DFT results

| Compound | Symmetry | Case | Functional | Remark | Result |
|---|---|---|---|---|---|
| CdCsDyTe3 | No. 63 | (011) surface plane, terminated by Cd over Te | r2SCAN+rVV10 | - | Cd surface-atom displacement along the outward normal, referenced to the slab center -0.30 angstrom |
| GeS3Sn | No. 14 | Ge-site Fe | r2SCAN+rVV10 with HSE06 band edges | further charges may be stable | ε(2−/1−) − E_v 1.13 eV; E_c − ε(2−/1−) 1.03 eV |
| Zn2Te3O8 | C2/c | F on O's site, site 8f at 0.2 0.39 0.19, in the growth that favours it most | r2SCAN with HSE06 band edges | - | defect formation energy of the +1 charge state for E_F at the valence band edge -1.85 eV; defect formation energy of the 0 charge state for E_F at the valence band edge 1.52 eV; defect formation energy of the -1 charge state for E_F at the valence band edge 4.46 eV |
| orthorhombic bismuth selenide | - | (101) surface plane, terminated by Se over Se | r2SCAN+rVV10 | - | directionally averaged tensile surface stress 0.4 N/m |
| AuO2Sc | No. 166 | (01-12) surface plane, terminated by O over AuSc, from the bulk band edges | r2SCAN meta-GGA | - | ionization potential 5.06 eV |
| anhydrite (CaSO4) | Cmcm | Li on Ca's site | r2SCAN with HSE06 band edges | further charges may be stable | ε(1−/0) − E_v 1.78 eV; E_c − ε(1−/0) 6.31 eV |
| CdGaPS | R3m | In on Cd's site, in the growth that favours it most | r2SCAN with HSE06 band edges | - | midgap formation energy -0.16 eV |
| 4H-silicon carbide | No. 186 | C-site Mn, Wyckoff position 2a (0, 0, 0.19) | DD-RSH-CAM | further charges may be stable | zero-phonon line for hole capture in charge state +1 1.92 eV; lattice relaxation energy for hole capture by the +1 charge state 0.62 eV; peak photon energy emitted if hole capture by the +1 charge state is radiative 1.29 eV; spectral width of the emission at T = 300 K (h⁺ capture, initial q = +1) 0.49 eV |
| tritin octafluoride (Sn3F8) | No. 14 | F-site O, 4e Wyckoff site, (x, y, z) = (0.31, 0.04, 0.14) | HSE06 hybrid DFT | - | ε(1−/1+) − E_v 1.44 eV; E_c − ε(1−/1+) 3.06 eV |
| GdPt4In | F-43m | (111) surface, ending in 3 Pt over Gd | r2SCAN meta-GGA | - | vacuum work function 5.24 eV |
| SrCuTeF | P4/nmm | Cu on Sr's site, in the growth that favours it most | r2SCAN with HSE06 band edges | further charges may be stable | midgap formation energy 0.28 eV |
| Mg2SnGeN4 | Pmn21 | Mg on Sn's site | r2SCAN with HSE06 band edges | - | ε(2−/1−) − E_v 1.59 eV; E_c − ε(2−/1−) 1.14 eV |